Calculations on a (10-10)-oriented Zr3Nb2HfC3N3 surface [P31m, no. 157] (14.3 Å thick film) with DFT (r2SCAN) yield a density of states within about 0.2 eV of the Fermi energy of 0.350 states/eV per atom.

Calculations on a (110)-oriented WGeSi surface [Cmcm, no. 63] (12.1 Å thick film) with DFT (PBE) yield a density of states within about 0.2 eV of the Fermi energy of 0.407 states/eV per atom.